Crystal; Case; Functional; Remark; Result
Al substituting for Ru at the Σ5 (210)[001] symmetric tilt grain boundary in CsCl-type RuAl; one antisite atom per 1.19 nm²; RPBE; not checked against measurements; solute binding energy at the most stable site relative to a substitutional site in bulk RuAl, negative if bound -1.57 eV
H2O precursor or reactant on an unpassivated β-Si3N4(10-10) surface; undissociated, 0.76 molecules/nm²; RPA+rSE@PBEsol//r²SCAN+rVV10; not checked against measurements; E_slab+ads − E_slab − E_ads,free -1.37 eV